| Crystal | Space group | System | Method | Remark | Dopant acceptor ionisation energy from the valence-band edge [eV] | Depth ΔE of the deepest defect level from the closer of Ec and Ev [eV] |
|---|---|---|---|---|---|---|
| Ga₂AgLiO₄ | P3̄m1 | substitutional Zn impurity at the Ga site (Zn(Ga)) | r2SCAN, against HSE06's band edges | - | 0.57 | 0.57 |
| MoSi₂N₄ | R3m | substitutional C impurity at the N site (C(N)) | a hydrogen-like model (on r2SCAN+rVV10's band mass) | a hydrogen-like estimate | 0.23 | 0.23 |